We ran HISS on GaAl3N3P (No. 8) ((010) in-plane biaxial strain of +3%) and found that its V/N is 13.2 Å^3/atom.
We ran PBE0 on ordered In0.6Al0.4P0.6As0.4 (No. 160) (at 6 gigapascals) and found that its V/N is 22.8 Å^3/atom.